Simulation summary

Crystal & System & Theory & Remark & Result \\
\hline
zircon-type HfSiO$_{4}$ & complex formed by phosphorus replacing silicon and a hydrogen interstitial, charge -2, C1 symmetry & RPBE at r2SCAN's lattice & the structure may be metastable in r2SCAN & shortest H–Si bond length at the defect 1.567 Å; average P–O bond length over 3 bonds to the defect P 1.593 Å \\
gas-phase dissociative ionization e⁻ + CH2SiMe3 → SiMe3 + CH2⁺ + 2 e⁻ & parent molecule: trimethylsilylmethyl radical & r2SCAN-D4//ωB97X-D3(BJ) & not checked against measurements & minimum energy thermochemically required for the reaction at 0 K 14.74 eV \\
a-InGaZnO$_{4}$ (cooling rate 3 K/ps) & O atom (bonded to 1 In and 2 Ga; 3.75 Å from the defect) at an O vacancy (charge +2; the missing O was bonded to 1 Ga and 2 Zn; nearest metals Ga at 2.0 Å, Zn at 2.1 Å, Zn at 2.7 Å, Ga at 3.1 Å and Ga at 3.1 Å) & r²SCAN & not checked against measurements; a learned potential made the glass; the structure isn't a minimum in HSE06; includes a lasting rearrangement of the glass; without the cell's charged background, about 0.2 eV higher per unit of positive charge; with the core hole its sign may differ & O 1s binding energy shift in the initial-state approximation, relative to the O mean in the pristine film -0.20 eV; initial-state contribution to the O 1s binding energy shift, referenced to the same atom with no defect present -0.22 eV \\
AlF* → Al* + F* step on the (110) surface of IrAl with mixed Al/Ir termination & - & rev-vdW-DF2 & this method puts whole depositions too far uphill & reaction energy at infinite separation of the adsorbed species 1.61 eV \\
step in which adsorbed CH$_{2}$C and adsorbed O react to give adsorbed CHC and adsorbed OH on Mo(111) & - & rev-vdW-DF2 & - & stretched C-H bond length in the TS geometry (bond breaking) 1.38 Å; H–O distance in the transition state, forming bond 1.34 Å; imaginary frequency of the transition state (magnitude, rigid slab) 1394 cm-1; net adsorbate charge at the transition state from Bader analysis -2.23 e; change in forward activation energy on including zero-point energy -0.15 eV \\
the gas-phase reaction Ir(allyl)(cod) + NH3 → Ir(NH2)(cod) + propene & cod: 1,5-cyclooctadiene & PBE0-D3(BJ) & - & magnitude of the imaginary vibrational frequency at the first-order saddle point 966 cm-1; TS N-H bond distance (cleaving bond) 1.448 Å; TS Ir-C bond distance (cleaving bond) 3.432 Å; d(C-H) of the forming bond in the transition state 1.275 Å; d(Ir-N) of the forming bond in the transition state 2.049 Å \\
gas-phase dissociative electron attachment e⁻ + MeNHNH2 → N2H3 + CH3⁻ & parent molecule: methylhydrazine & PBE0-D3(BJ)//ωB97X-D3(BJ) & not checked against measurements & minimum energy thermochemically required for the reaction at 0 K 2.72 eV \\
gas-phase reaction MoOBr4 + NH3 → MoOBr3(NH2) + HBr & - & r2SCAN-D4//PBE0-D3(BJ) & not checked against measurements & heat of reaction at 298 K (ΔH, negative if exothermic) 34.8 kJ/mol \\